Calculated properties

We ran HSE on Zn substituting for Al in AlFe4Si3 [P4/mmm] (1 of 4 replaced) (remark: doubtful: it includes the strain energy of another functional's geometry) and found that its ΔE_sub is 2.0 eV.
We ran PET-OMat-S (machine-learned potential) on Ni2RhTe6 [P-31m] and found that its compression modulus is 48 GPa.